{"compound": "ScMn2Pt5B2", "space_group": "P4/mbm", "method": "PBE", "energy of formation [eV per atom]": -0.3}
{"compound": "ordered Ta0.5Nb0.5O2", "space_group": "Cmmm, orthorhombic", "method": "r²SCAN", "remark": "doubtful: it includes the strain energy of another functional's geometry", "energy of formation [eV per atom]": -2.8}